Q: What does rev-vdW-DF2//r2SCAN+rVV10 give for a neutral Se atom on Ge's site in 2×2 adatom structure of clean Ge(111) (surface cell area 1.66 nm²) (remark: r2SCAN+rVV10 missed its lab check; includes a rearrangement of the surface)?
A: The E_seg (layer 6 → layer 1, site beneath an adatom), negative if favorable is -1.53 eV.